DFT results

Zr2Ge (10-10) surface (P-62m, #189), 6.4 Å thick film / HSE06 / work function: 3.76 eV
CaMg3 (10-11) surface (P63/mmc, #194), 3.9 Å thick film / HISS / work function: 3.14 eV
SrPd2Sb (100) surface (Pnma, #62), 7.8 Å thick film / PBEsol / work function: 4.33 eV
rutile VO2 (100) surface, 11.3 Å thick film / PBEsol / work function: 5.73 eV; vs experiment: VO2 (P21/c): work function = 4.81 eV
W2STe3 (Pm), sheet, 2 layers / r2SCAN+rVV10 (remark: doubtful) / work function: 4.48 eV
BaSr (001) surface (I41/amd, #141), 9.6 Å thick film / N12-SX / work function: 2.31 eV
Au2AgZn (110) surface (P4/mmm, #123), 10.4 Å thick film / PBEsol (remark: doubtful) / work function: 4.67 eV
MgGa2Al2 (100) surface (I4/mmm, #139), 4.1 Å thick film / rMS-RPBEl / work function: 4.01 eV
CrCo2 (001) surface (Cmcm, #63), 9.8 Å thick film / r²SCAN (remark: doubtful) / work function: 4.60 eV
MnGaSi (101) surface (I4/mmm, #139), 8.7 Å thick film / PBEsol / work function: 4.35 eV
Sn4TeS7, Vac_S[0] defect (site 3 of 3) in a sheet, 36 atoms per supercell / PBEsol (remark: doubtful) / work function: 5.04 eV
Hf4GeC2P (P-6m2), (11-20) surface, 5.0 Å film / PBEsol / work function: 3.64 eV
Ti2N (11-20) surface (P-31m, #162), 10.2 Å thick film / r²SCAN / work function: 3.28 eV
CrMoAs2 (010) surface (Pmc21, #26), 12.5 Å thick film / r²SCAN / work function: 3.34 eV
Ti2NbCo, (110)-oriented film, thickness ≈ 8 Å, indices referred to the ordered cell / LDA / work function: 3.79 eV
Hf2TiNi (110) surface (P4/mmm, #123), 11.0 Å thick film / LDA / work function: 4.05 eV
MnNi5 (010) surface (Cmmm, #65), 15.7 Å thick film / PBEsol / work function: 4.91 eV
V7Ru5 (Cmmm), (010) surface, 6.3 Å film / HSE06 / work function: 4.78 eV
YRh2Zn4 (100) surface (P42/mnm, #136), 7.4 Å thick film / HSE06 / work function: 3.85 eV
TaRuRhGe, (100)-oriented film, thickness of about 8 Å, with substitution of the outermost Rh by Pt / SCAN+rVV10 / work function: 4.97 eV
CoPt3Ni3 (010) surface (Imm2, #44), 3.6 Å thick film / PBEsol / work function: 5.15 eV
SrCa3Cu4 (P3m1), (11-20) surface, 10.4 Å film / r²SCAN / work function: 2.97 eV
AuAg4In (Cmmm), (100) surface, 8.2 Å film / BEEF-vdW / work function: 4.53 eV
Zr2Ti3Ge4 (100) surface (P21/c, #14), 13.0 Å thick film / PBEsol / work function: 4.77 eV